First-principles data

Formula; Space group; Theory; Result
Ta2Co2Pd; P4/mbm; r2SCAN; "imaginary part of the interband dielectric function at 3 eV 22; imaginary part of the interband dielectric function at 5 eV 14"
Fe3Rh4In; P4/mmm; r2SCAN; "imaginary part of the interband dielectric function at 0.5 eV 30; imaginary part of the interband dielectric function at 0.75 eV 24; imaginary part of the interband dielectric function at 1 eV 22; imaginary part of the interband dielectric function at 1.25 eV 25; imaginary part of the interband dielectric function at 1.5 eV 33; imaginary part of the interband dielectric function at 2 eV 28"